First-principles data

Within LDA on r²SCAN+rVV10 geometries, a substrate-free brookite-type TiO2 film ((001) orientation, 10 cation layers) (indexed on a 9.2 × 5.4 × 5.1 Å cell, bare) (remark: not checked against measurements; these methods wrongly put other TiO2 phases below rutile) is found to have an energy above the bulk P42/mnm rutile phase of 174.5 meV per cation and an energy of the parent bulk crystal relative to bulk rutile (P42/mnm) of -31.7 meV per cation.